DFT results

Task: estimate the transition-state theory on optB88-vdW//r²SCAN+rVV10 result for Mo(CO)6 adsorbed on a full inhibitor layer of acetylacetone (enol) (bound by Hacac → C5H7O2* + ½ H2; 3.4 per nm²), less one molecule per cell, on bare TiN(100) slab (1.78 nm² cell) (remark: not checked against measurements; with estimated vibrations).
Answer: log10(k_des/s⁻¹) for molecular desorption at 150 °C 11.5, log10(k_des/s⁻¹) for molecular desorption at 250 °C 12.5 and log10(k_des/s⁻¹) for molecular desorption at 350 °C 13.1

Q: What does transition-state theory on rev-vdW-DF2//r²SCAN+rVV10 give for the reaction HfCl4 → HfCl3* + Cl* on F-terminated amorphous HfO2 (6.7 F nm⁻²) (1.19 nm² cell, gas at 10 Pa) (remark: this method missed its lab check on sticking probabilities; a lower path may exist; an unconfirmed saddle; includes a rearrangement of the surface; one patch of a glass that a learned potential made; the saddle may be that of another motion; the slab has a lower form; with estimated vibrations)?
A: The Arrhenius activation energy of the surface reaction starting from the adsorbed state at 250 °C is 0.50 eV, the log k (base 10, k in s⁻¹) for the surface reaction from the adsorbed state at 250 °C is 7.9 and the log10 of the one-way (forward) rate per site in s⁻¹ at 250 °C, with no reverse reaction is 4.1.